rhombohedral YAl3O6 (R3, rhombohedral), +2.4% uniaxial strain along [0001] by GLLB-SC => electron effective mass m* 0.45 mₑ
cubic Cs2RbAsBr6 (Fm-3m, cubic), +1.5% biaxial strain in the (001) plane, other dimensions held by r2SCAN => electron effective mass m* 0.54 mₑ
ScAl3O6 (P-3m1), at 4 GPa by LDA => electron effective mass m* 1.84 mₑ
orthorhombic Pb2BiNbO6 (Amm2, orthorhombic) by r2SCAN => electron effective mass m* 0.59 mₑ
tetragonal ordered Hf0.25Zr0.75S2 (I-42m, tetragonal), at 1.5 GPa by r2SCAN => electron effective mass m* 0.31 mₑ
orthorhombic ZrP2S6 (Fdd2, orthorhombic), -1.2% biaxial strain in the (100) plane by PBEsol (remark: doubtful) => electron effective mass m* 1.94 mₑ
manganese(II) chloride, 2D sheet, on the lattice of MgCl2 by PBEsol => electron effective mass m* 1.30 mₑ
monoclinic GeSn2N4 (Pm, monoclinic) by PBE => electron effective mass m* 0.14 mₑ
orthorhombic ordered Rb0.5Li0.5TaO3 (Pmm2, orthorhombic), +1% uniaxial strain along [100] by optB88-vdW => electron effective mass m* 0.50 mₑ
Ag2S (Pn-3m) by PBE+D3 (remark: doubtful) => electron effective mass m* 0.35 mₑ [experiment: Ag2S (β): electron mass 0.23 m_e]
TiSi2O6 (C2), +2% biaxial strain in the (100) plane, other dimensions held by PBE (remark: doubtful) => electron effective mass m* 6.75 mₑ
trigonal ordered Mg0.25Cd0.25Zn0.5O (P3m1, trigonal) by WC => electron effective mass m* 0.15 mₑ